First-principles data

[DFT-HSE06] Pt5Cu (100) surface (space group C2/m), 11.6 Å film: work function = 5.88 eV
[PET-OMat-S+D3(BJ) (machine-learned potential)] Cs3Ag3P2 (space group R-3m): elastic constant C44 = 6.11 GPa, Poisson's ratio (Hill average) = 0.375, longitudinal speed of sound in a polycrystal = 2.300 km/s, transverse speed of sound in a polycrystal = 1.029 km/s, elastic Debye temperature = 109.9 K